[r²SCAN+rVV10 shifted to the HSE06 gap] PHSF2 [P2_1/c, monoclinic]: refractive index extrapolated to infinite wavelength = 1.71, optical permittivity ε_opt = 2.93, 589 nm refractive index = 1.74, Δn(λ → ∞) = 0.206, optical anisotropy Δn (589 nm) = 0.226, ν_d = 33
[r²SCAN shifted to the HSE06 gap + spin-orbit coupling] Pb2InBr5 [P2_1/c, monoclinic]: refractive index extrapolated to infinite wavelength = 2.46, optical permittivity ε_opt = 6.06, 589 nm refractive index = 2.69, Δn(λ → ∞) = 0.055, optical anisotropy Δn (589 nm) = 0.085, energy at which direct absorption first reaches 1 per micrometre = 2.68 eV
[r²SCAN shifted to the HSE06 gap] AlSnIrO6 [P-31c, trigonal]: refractive index extrapolated to infinite wavelength = 4.11, optical permittivity ε_opt = 16.9, Δn(λ → ∞) = 1.849, optical anisotropy Δn (589 nm) = 0.639, energy at which direct absorption first reaches 1 per micrometre = 1.00 eV, calculated optical absorption onset relative to E_g = 0.01 eV
[r²SCAN+U shifted to the HSE06 gap] Sr2CrUO6 [P2_1/c, monoclinic]: refractive index extrapolated to infinite wavelength = 2.06, optical permittivity ε_opt = 4.26, 589 nm refractive index = 2.11, Δn(λ → ∞) = 0.013, optical anisotropy Δn (589 nm) = 0.014, ν_d = 30